Calculated properties

crystal & system & theory & remark & result \\
\hline
loss of one O atom from adsorbed CCCHCO to the Cu(111) surface, leaving CCHCC* and O* & - & harmonic transition-state theory on RPBE//rev-vdW-DF2 & - & log10 of the forward rate constant in s⁻¹ (200 °C) -8.5; log10 of the forward rate constant in s⁻¹ (300 °C) -4.9; log10 of the forward rate constant in s⁻¹ (400 °C) -2.3; log10 of the backward rate constant in s⁻¹ (300 °C, per site at unit coverages) 6.3 \\
underdense amorphous InGaZnO$_{4}$ of density 5.53 g/cm³ & O atom (bonded to 2 Ga and 1 Zn; 3.38 Å from the defect) at an O vacancy holding one H (charge +1; as H on metal; the missing O was bonded to 1 Ga and 3 Zn; nearest metals Ga at 1.9 Å, Zn at 2.1 Å, Zn at 2.7 Å, Zn at 3.3 Å and Zn at 3.4 Å) & LAK on r2SCAN geometries & such values missed their lab check; a learned potential made the glass & quadrupole coupling C_Q of ¹⁷O 4.98 MHz \\
MnP-type NiSi (011) twin boundary with Cl in place of Si & 3.01 at/nm² of solute & r2SCAN & - & shortest Cl-Ni distance 2.25 Å; Bader charge of the Cl solute -0.58 e; expansion normal to the boundary, relative to the clean one 0.18 Å \\
one added water molecule (whole or as two hydroxyls) in amorphous In-Ga oxide (In:Ga = 1:1) & averaged over sites bordering voids & HSE06 & a learned potential made the glass; not checked against measurements, and a related check on crystals missed & energy as two hydroxyls less that as the whole molecule -0.35 eV \\